First-principles data

| compound | system | theory | remark | electric quadrupole coupling constant C_Q of the O-17 nucleus [MHz] |
|---|---|---|---|---|
| a-InGaZnO₄ | O atom (bonded to 1 In, 2 Ga and 1 Zn; 3.75 Å from the defect) at an O vacancy (charge 0; the missing O was bonded to 1 In, 1 Ga and 1 Zn; nearest metals In at 1.4 Å, Ga at 1.6 Å, Zn at 2.3 Å, Zn at 2.8 Å and Zn at 3.0 Å) | LAK on r2SCAN geometries | such values missed their lab check; a learned potential made the glass | -3.19 |